Calculations on monoclinic BaSn2O3 (space group C2) with DFT (r2SCAN) yield an elastic stiffness C11 of 65.0 GPa, an elastic stiffness C12 of 25.0 GPa, an elastic stiffness C13 of 36.5 GPa, an elastic stiffness C22 of 58.1 GPa, an elastic stiffness C23 of 20.0 GPa and an elastic stiffness C33 of 86.8 GPa.

Calculations on orthorhombic Nd3FeO6 (space group Cmc21) with r2SCAN+U and HSE06 yield an elastic stiffness C11 of 221 GPa, an elastic stiffness C12 of 82.2 GPa, an elastic stiffness C13 of 91.4 GPa, an elastic stiffness C22 of 216 GPa, an elastic stiffness C23 of 91.7 GPa and an elastic stiffness C33 of 264 GPa.

With DFT (r2SCAN), we obtain for orthorhombic Ca2GaRhO5 (space group Cmc21) an elastic stiffness C44 of 54.1 GPa, an elastic stiffness C55 of 38.8 GPa and an elastic stiffness C66 of 60.7 GPa.

Calculations on ferroelectric tin hypothiodiphosphate with DFT (r2SCAN) yield an elastic stiffness C46 of 0.7 GPa.